DFT results

- hydroxylated wz-ZnO(0001) (5.6 μ-OH nm⁻²), C atom (bonded to H, O and 2 C) of intact adsorbed iPrOH, coverage = 0.92/nm2: PBEsol ΔSCF on r2SCAN+rVV10 geometries (remark: not checked against measurements; the slab has an unscreened polarization field; at best metastable, as a reacted form is lower; a bond of the surface opens) ΔE_B(C 1s) relative to C(H, O, 2 C) in gaseous iPrOH -2.25 eV
- cubic yttria, V(O)-Ge(Y) associate, charge -1, on the Y site with 6 O at 2.25 to 2.33 Å, atom: O with 1 Ge at 1.91 Å and 3 Y at 2.32 to 2.36 Å, 1.9 Å from the defect: HSE06 ΔSCF on r2SCAN geometries (remark: such values missed their lab check) E_B(O 1s) − E_B(O 1s, perfect crystal) 0.18 eV
- CCO* → C2* + O* on Rh(100): optB88-vdW//rev-vdW-DF2 (remark: the same calculation in rev-vdW-DF2 missed its lab check) E_a from the adsorbed reactant 2.55 eV
- zinc-blende gallium arsenide (space group F-43m), V(Ga)-Se(As) associate, lowest formation energy configuration for each q: DD-r2SCAN (remark: the spin is unsure) ε(0/-) − E_v 0.29 eV, pressure dependence of the (0/-1) level above E_V, d(E_T − E_V)/dP -6 meV/GPa, ∂(E_CBM − ε(0/-1))/∂P 120 meV/GPa
- pristine (110) facet of rutile-phase SnO₂, etch step CCl4(g) → CCl3 (near the surface, with no covalent bond to it) + Cl (on 1 Sn), where the CCl3 is held as a cation (CCl4 breaking its C-Cl bond), periodic slab with a lateral area of 1.29 nm²: RPBE//r2SCAN+rVV10 (remark: not checked against measurements; sensitive to the slab's thickness) reaction barrier measured from the adsorbed initial state 0.26 eV, saddle-point energy relative to the separated-reactant asymptote 0.59 eV, effective barrier (largest energy rise from an earlier to a later state along the pathway) 0.60 eV
- the gas-phase dissociation Mn(SiH3)(CO)4⁺ (rearranged) → Mn(SiH3)(CO)3 + CO⁺: ωB97M-V//ωB97X-D3(BJ) (remark: not checked against measurements; the double hybrid and the other functionals disagree; a ground state's spin is unsure) dissociation energy (T = 0 K) 8.12 eV
- m-zirconium dioxide, vanadium atom occupying a zirconium lattice site, charge -2, spin 3/2, about C1 symmetry, nucleus: O with 3 Zr at 2.08 to 2.15 Å, 2.71 Å from the atom with the most spin: r2SCAN on HSE06 geometries (remark: in a test radical the isotropic part was over 25% off the all-electron value) isotropic ¹⁷O hyperfine constant A_iso -7.66 MHz, ¹⁷O anisotropic HFCC A_aniso (A∥ = A_iso + 2A_aniso) -1.03 MHz
- wurtzite-structure GaN containing 16.7 at.% calcium and 16.7 at.% titanium relative to total cations, biaxially strained (+2%) (0001) film, single Ga₃₂Ca₈Ti₈N₄₈ SQS, coherent polarization reversal through the layered hexagonal phase: DFT-PBEsol (remark: the same calculation in r2SCAN+rVV10 missed its lab check; real films switch at far lower fields) forward-switching intrinsic E_c, from the steepest gradient of the energy–polarization path 21.4 MV/cm, intrinsic coercive field for backward switching, from the steepest slope of the energy path 21.0 MV/cm